Calculated properties

tetragonal ZnLa2BaO5 (space group No. 140) by a learned potential, quasi-harmonic to first order, on a structure that the potential relaxed and DFT didn't → orientationally averaged coefficient of linear thermal expansion α at 300 K from a machine-learned interatomic potential 12.3 10⁻⁶/K, mean αL (ML potential, 300–1000 K) 13.2 10⁻⁶/K, thermodynamic Grüneisen parameter at 300 K computed with a machine-learned interatomic potential 1.87, (∂P/∂T)_V at 300 K from a machine-learned interatomic potential 4.39 MPa/K, MLIP-predicted coefficient of thermal expansion αa at 300 K 14.7 10⁻⁶/K, linear thermal expansion coefficient along the b axis at 300 K from a machine-learned potential 14.7 10⁻⁶/K
tetragonal BeMg3S4 (space group No. 121) by DFT-r2SCAN → ion-clamped dielectric constant (r²SCAN) 4.05